[r²SCAN on HSE06 geometries] β-trisilicon tetranitride in P6_3/m, hexagonal, Si-site Pt, charge +1, spin 1/2, about Cs symmetry, nucleus: Pt with 4 N at 1.84 to 2.00 Å, part of the defect and with the most spin (remark: transition-metal guests' couplings missed their lab check; the orbital term is left out, and may be large; in a test radical the isotropic part was over 25% off the all-electron value): ¹⁹⁵Pt dipolar hyperfine constant A_dip (A∥ = A_iso + 2A_dip) = 181 MHz